Simulation summary

crystal & space group & system & theory & result \\
\hline
CdHgZn3Te5 & Cm & (010) surface, 8.8 Å film & Stillinger-Weber (force field) & surface energy 0.62 J/m² \\
Sr$_{2}$CdPAs & Cmc2$_{1}$ & - & PET-MAD-S 1.6+D3(BJ) (machine-learned potential) & shear modulus (Hill average) 28.45 GPa; Young's modulus (Hill average) 70.84 GPa; Poisson's ratio (Hill average) 0.245; longitudinal speed of sound in a polycrystal 4.198 km/s; transverse speed of sound in a polycrystal 2.439 km/s; elastic Debye temperature 267.5 K \\
SrAu$_{2}$Cu & R$\bar{3}$m & (11$\bar{2}$0)-oriented surface, 11.1 Å thick & GGA-PBEsol & work function 3.77 eV \\
Ba$_{3}$In$_{5}$ & P6$_{3}$/mmc & zinc on the indium site (3-fold site), sublattice concentration 1/20 & r2SCAN+SOC & density of states within about 0.4 eV of the Fermi level 0.478 states/eV per atom \\